Calculated properties

Formula	System	Method	Remark	Result
3C-SiC:Ga (F-43m, 1.56% of C sites, [Ga] = 7.6×10²⁰ cm⁻³)	ordered array of charge-neutral dopants, undoped r2SCAN cell parameters, dopant point group -43m	DFT-r2SCAN	not checked against measurements	mean nearest-neighbor distance of Ga 2.161 Å; displacement of Ga from the lattice site 0.00 Å; magnetic moment per dopant 1 μB; mean nearest-neighbor distance of the replaced atom in the undoped host 1.887 Å
bulk SiGe (F-43m) in which Ga substitutes for 6.25% of the Si (N_Ga = 1.5×10²¹ cm⁻³)	ordered alloy at its undoped r2SCAN lattice constants, regularly spaced neutral dopants with local -43m symmetry	DFT-r2SCAN	not checked against measurements	mean nearest-neighbor distance of Ga 2.423 Å; displacement of Ga from the lattice site 0.00 Å; mean nearest-neighbor distance of the replaced atom in the undoped host 2.402 Å